{"formula": "Ni2HfSb", "sg": "P63/mmc", "case": "r2SCAN structure", "xc": "r²SCAN + spin-orbit coupling", "ρ₀λ product along a (constant mean free path approximation) [×10⁻¹⁶ Ω m²]": 12.1, "ρλ along the c axis at constant λ [×10⁻¹⁶ Ω m²]": 38.3, "product of bulk resistivity and electron mean free path ρ0λ (constant λ, conductivity averaged over directions) [×10⁻¹⁶ Ω m²]": 15.7}
{"formula": "CsCu4Se3", "sg": "P4/mmm", "case": "r2SCAN structure", "xc": "HSE", "ρ₀λ product along a (constant mean free path approximation) [×10⁻¹⁶ Ω m²]": 23.9, "ρλ along the c axis at constant λ [×10⁻¹⁶ Ω m²]": 142, "product of bulk resistivity and electron mean free path ρ0λ (constant λ, conductivity averaged over directions) [×10⁻¹⁶ Ω m²]": 33.1}
{"formula": "ScNi2Si2", "sg": "I4/mmm", "xc": "TASK", "remark": "not checked against measurements", "ρ₀λ product along a (constant mean free path approximation) [×10⁻¹⁶ Ω m²]": 11.5, "ρλ along the c axis at constant λ [×10⁻¹⁶ Ω m²]": 6.52, "directionally averaged resistivity–mean free path product, constant-λ approximation [×10⁻¹⁶ Ω m²]": 9.17}
{"formula": "LaCuAl3", "sg": "I4mm", "case": "r2SCAN structure", "xc": "r²SCAN + spin-orbit coupling", "ρ₀λ product along a (constant mean free path approximation) [×10⁻¹⁶ Ω m²]": 18.8, "ρλ along the c axis at constant λ [×10⁻¹⁶ Ω m²]": 23.5, "product of bulk resistivity and electron mean free path ρ0λ (constant λ, conductivity averaged over directions) [×10⁻¹⁶ Ω m²]": 20.2}
{"formula": "MgZn2-type Au2K", "case": "r2SCAN-optimized geometry", "xc": "r²SCAN + spin-orbit coupling", "ρ₀λ product along a (constant mean free path approximation) [×10⁻¹⁶ Ω m²]": 20.6, "ρλ along the c axis at constant λ [×10⁻¹⁶ Ω m²]": 21.1, "product of bulk resistivity and electron mean free path ρ0λ (constant λ, conductivity averaged over directions) [×10⁻¹⁶ Ω m²]": 20.8}
{"formula": "Hf3Te2", "sg": "I4/mmm", "case": "r2SCAN structure", "xc": "GGA-PBEsol", "remark": "without dispersion, so weakly bound layers or chains may lie too far apart", "ρ₀λ product along a (constant mean free path approximation) [×10⁻¹⁶ Ω m²]": 18.9, "ρλ along the c axis at constant λ [×10⁻¹⁶ Ω m²]": 220, "product of bulk resistivity and electron mean free path ρ0λ (constant λ, conductivity averaged over directions) [×10⁻¹⁶ Ω m²]": 27.2}
{"formula": "S2Ta3", "sg": "Aem2", "case": "r²SCAN geometry, c < a < b setting", "xc": "GGA-PBEsol", "remark": "its Fermi surface is small, so slight doping could change this greatly", "ρ₀λ product along a (constant mean free path approximation) [×10⁻¹⁶ Ω m²]": 155, "b-axis ρ₀λ figure of merit in the constant-mean-free-path approximation [×10⁻¹⁶ Ω m²]": 652, "ρλ along the c axis at constant λ [×10⁻¹⁶ Ω m²]": 176, "product of bulk resistivity and electron mean free path ρ0λ (constant λ, conductivity averaged over directions) [×10⁻¹⁶ Ω m²]": 219}
{"formula": "B2LuRh3", "sg": "P6/mmm", "case": "r2SCAN-optimized geometry", "xc": "GGA-PBEsol", "ρ₀λ product along a (constant mean free path approximation) [×10⁻¹⁶ Ω m²]": 32.0, "ρλ along the c axis at constant λ [×10⁻¹⁶ Ω m²]": 5.71, "product of bulk resistivity and electron mean free path ρ0λ (constant λ, conductivity averaged over directions) [×10⁻¹⁶ Ω m²]": 12.6}
{"formula": "MoP", "sg": "P-6m2", "xc": "TASK", "remark": "not checked against measurements", "ρ₀λ product along a (constant mean free path approximation) [×10⁻¹⁶ Ω m²]": 13.0, "ρλ along the c axis at constant λ [×10⁻¹⁶ Ω m²]": 9.17, "directionally averaged resistivity–mean free path product, constant-λ approximation [×10⁻¹⁶ Ω m²]": 11.4}
{"formula": "Cu3Sn", "sg": "P6_3/mmc", "xc": "TASK", "remark": "not checked against measurements", "ρ₀λ product along a (constant mean free path approximation) [×10⁻¹⁶ Ω m²]": 9.91, "ρλ along the c axis at constant λ [×10⁻¹⁶ Ω m²]": 9.86, "directionally averaged resistivity–mean free path product, constant-λ approximation [×10⁻¹⁶ Ω m²]": 9.89}
{"formula": "ullmannite-type PdSSb", "case": "r2SCAN-optimized geometry", "xc": "LAK", "ρ₀ × λ, isotropic constant electron mean free path [×10⁻¹⁶ Ω m²]": 39.6}
{"formula": "YPdIn", "sg": "P-62m", "case": "r2SCAN structure", "xc": "r²SCAN + spin-orbit coupling", "ρ₀λ product along a (constant mean free path approximation) [×10⁻¹⁶ Ω m²]": 25.0, "ρλ along the c axis at constant λ [×10⁻¹⁶ Ω m²]": 10.1, "product of bulk resistivity and electron mean free path ρ0λ (constant λ, conductivity averaged over directions) [×10⁻¹⁶ Ω m²]": 16.8}
{"formula": "BiReO4", "sg": "Cmcm", "case": "r2SCAN structure, axes a < c < b", "xc": "r²SCAN + spin-orbit coupling", "ρ₀λ product along a (constant mean free path approximation) [×10⁻¹⁶ Ω m²]": 13.9, "b-axis ρ₀λ figure of merit in the constant-mean-free-path approximation [×10⁻¹⁶ Ω m²]": 411, "ρλ along the c axis at constant λ [×10⁻¹⁶ Ω m²]": 22.5, "product of bulk resistivity and electron mean free path ρ0λ (constant λ, conductivity averaged over directions) [×10⁻¹⁶ Ω m²]": 25.3}
{"formula": "BaPtIn2", "sg": "Cmcm", "case": "r2SCAN structure, axes a < c < b", "xc": "r²SCAN", "ρ₀λ product along a (constant mean free path approximation) [×10⁻¹⁶ Ω m²]": 22.8, "b-axis ρ₀λ figure of merit in the constant-mean-free-path approximation [×10⁻¹⁶ Ω m²]": 24.1, "ρλ along the c axis at constant λ [×10⁻¹⁶ Ω m²]": 19.0, "product of bulk resistivity and electron mean free path ρ0λ (constant λ, conductivity averaged over directions) [×10⁻¹⁶ Ω m²]": 21.8}
{"formula": "D0a AlCu3", "case": "with b the longer of the a and b axes", "xc": "TASK", "remark": "not checked against measurements", "ρ₀λ product along a (constant mean free path approximation) [×10⁻¹⁶ Ω m²]": 6.85, "b-axis ρ₀λ figure of merit in the constant-mean-free-path approximation [×10⁻¹⁶ Ω m²]": 8.67, "ρλ along the c axis at constant λ [×10⁻¹⁶ Ω m²]": 8.01, "directionally averaged resistivity–mean free path product, constant-λ approximation [×10⁻¹⁶ Ω m²]": 7.77}
{"formula": "Ga6Y", "sg": "P4/nbm", "case": "r2SCAN-optimized geometry", "xc": "r²SCAN", "ρ₀λ product along a (constant mean free path approximation) [×10⁻¹⁶ Ω m²]": 20.6, "ρλ along the c axis at constant λ [×10⁻¹⁶ Ω m²]": 52.4, "product of bulk resistivity and electron mean free path ρ0λ (constant λ, conductivity averaged over directions) [×10⁻¹⁶ Ω m²]": 25.8}
{"formula": "AuCu3-type YIn3", "sg": "Pm-3m", "xc": "r²SCAN", "remark": "not checked against measurements", "ρ₀ × λ, isotropic constant electron mean free path [×10⁻¹⁶ Ω m²]": 11.3}
{"formula": "GeLuRu", "sg": "Pnma", "case": "at the r2SCAN equilibrium geometry, lattice constants ordered b < a < c", "xc": "r²SCAN", "ρ₀λ product along a (constant mean free path approximation) [×10⁻¹⁶ Ω m²]": 27.8, "b-axis ρ₀λ figure of merit in the constant-mean-free-path approximation [×10⁻¹⁶ Ω m²]": 10.1, "ρλ along the c axis at constant λ [×10⁻¹⁶ Ω m²]": 14.4, "product of bulk resistivity and electron mean free path ρ0λ (constant λ, conductivity averaged over directions) [×10⁻¹⁶ Ω m²]": 14.7}
{"formula": "hexagonal B2Ti", "case": "r2SCAN-optimized geometry", "xc": "GGA-PBEsol", "ρ₀λ product along a (constant mean free path approximation) [×10⁻¹⁶ Ω m²]": 21.1, "ρλ along the c axis at constant λ [×10⁻¹⁶ Ω m²]": 27.4, "product of bulk resistivity and electron mean free path ρ0λ (constant λ, conductivity averaged over directions) [×10⁻¹⁶ Ω m²]": 22.8}
{"formula": "SrHg2Sn2", "sg": "C2/m", "case": "r2SCAN structure, axes b < c < a", "xc": "r²SCAN", "product of bulk resistivity and electron mean free path ρ0λ (constant λ, conductivity averaged over directions) [×10⁻¹⁶ Ω m²]": 41.6}
{"formula": "LaIr3B2", "sg": "P6/mmm", "case": "r2SCAN structure", "xc": "r²SCAN", "ρ₀λ product along a (constant mean free path approximation) [×10⁻¹⁶ Ω m²]": 23.5, "ρλ along the c axis at constant λ [×10⁻¹⁶ Ω m²]": 11.3, "product of bulk resistivity and electron mean free path ρ0λ (constant λ, conductivity averaged over directions) [×10⁻¹⁶ Ω m²]": 17.3}
{"formula": "AgLuSn", "sg": "P-62m", "case": "r2SCAN-optimized geometry", "xc": "GGA-PBEsol", "ρ₀λ product along a (constant mean free path approximation) [×10⁻¹⁶ Ω m²]": 92.6, "ρλ along the c axis at constant λ [×10⁻¹⁶ Ω m²]": 40.2, "product of bulk resistivity and electron mean free path ρ0λ (constant λ, conductivity averaged over directions) [×10⁻¹⁶ Ω m²]": 64.6}
{"formula": "Y3Ge4", "sg": "Cmcm", "case": "r2SCAN structure, axes a < b < c", "xc": "r²SCAN", "ρ₀λ product along a (constant mean free path approximation) [×10⁻¹⁶ Ω m²]": 24.8, "b-axis ρ₀λ figure of merit in the constant-mean-free-path approximation [×10⁻¹⁶ Ω m²]": 39.8, "ρλ along the c axis at constant λ [×10⁻¹⁶ Ω m²]": 26.7, "product of bulk resistivity and electron mean free path ρ0λ (constant λ, conductivity averaged over directions) [×10⁻¹⁶ Ω m²]": 29.1}
{"formula": "cubic RhSi", "sg": "P2_13", "xc": "LAK", "remark": "not checked against measurements", "ρ₀ × λ, isotropic constant electron mean free path [×10⁻¹⁶ Ω m²]": 77.5}